First-principles data

monoclinic ThCa$_{2}$Na$_{2}$O$_{5}$ in C2/m, monoclinic was studied in HSE06, where its theoretical band gap equals 5.34 eV.
Within r2SCAN, hexagonal BiYCl$_{6}$ in P$\bar{6}$, hexagonal is found to have a formation energy from the elements of -1.86 eV/atom.